{"formula": "Cr6 N1", "sg": "P-31m", "case": "in the Cr6O lattice", "xc": "PET-MAD-S 1.6 (machine-learned potential)", "lowest zone-center optical phonon frequency (negative if imaginary) [cm^-1]": 45.80}